Simulation summary

The point defect Cu_i^× in hexagonal NbHfTe4 (P-6m2) (cell size N_atoms = 24) was studied in rev-vdW-DF2, where its DOS within ~0.4 eV of EF equals 0.570 states/eV per atom.
Within DFT (PBEsol), a neutral Mg-on-Ir antisite in MgIr2O4 (Fd-3m) (28-atom cell) (remark: doubtful) is found to have a net μ_spin per cell of 0.205 μB and a highest spin moment of any atom of 0.045 μB.
Within DFT-LDA, the (110) facet of rock-salt manganese(II) oxide (Fm-3m) (d_slab = 9.4 Å) (remark: not the ground state) is found to have a DOS within ~0.2 eV of EF of 0.656 states/eV per atom, a spin polarization near the Fermi level of 14.84 % and a highest spin moment of any atom of 3.784 μB.
The (010) facet of orthorhombic ordered Sn0.5Si0.5O2 (Cmmm) (d_slab = 16.3 Å) was studied in HSE06@PBE, where its IP equals 8.5 eV.
Within DFT (PBEsol), the (010) facet of Sr2PbO4-type cadmium stannate (d_slab = 10.0 Å) is found to have a CBM depth below vacuum of 5.3 eV.
The (110) facet of tetragonal Ti2PdZn (P4mm) (d_slab = 9.0 Å) was studied in PET-OMat-S (machine-learned potential), where its E_surf equals 1.6 J/m².
The (11-20) facet of rhombohedral ordered Ga0.2Al0.8P (R3m) (d_slab = 3.9 Å) was studied in HSE03, where its CBM depth below vacuum equals 3.6 eV.
Within DFT (PBE), the (11-20) facet of trigonal ordered In0.5Al0.5N (P3m1) (d_slab = 6.7 Å) is found to have a CBM depth below vacuum of 4.3 eV.